Simulation summary

crystal & system & method & remark & lower limit of log10 of the uptake-rate ratio Ru(0001)/Ta2O5 at 150 °C & lower limit of log10 of the uptake-rate ratio Ru(0001)/Ta2O5 at 250 °C & lower limit of log10 of the uptake-rate ratio Ru(0001)/Ta2O5 at 350 °C & upper bound of log_10(r_Ru(0001)/r_Ta2O5), r = uptake rate, at 150 °C & upper bound of log_10(r_Ru(0001)/r_Ta2O5), r = uptake rate, at 250 °C & upper bound of log_10(r_Ru(0001)/r_Ta2O5), r = uptake rate, at 350 °C \\
\hline
bare Ru(0001) versus amorphous Ta2O5 with 4.7 OH per nm² & initial uptake of tricarbonyl(trimethylenemethane)ruthenium with no inhibitor, precursor at 10 Pa & transition-state theory on rev-vdW-DF2//r2SCAN+rVV10 (no better than guessing on published processes) & this method missed its lab check on sticking probabilities; first steps on ideal surfaces, not a film's selectivity; one patch of a glass that a learned potential made; the limits are for a further step that takes 1 s or no time; the slab has a lower form; this approach missed its lab check on selectivity; uptake on Ru(0001) may be too high; uptake on Ta2O5 may be too low & 8.4 & 7.7 & 7.2 & 11.5 & 12.8 & 12.6 \\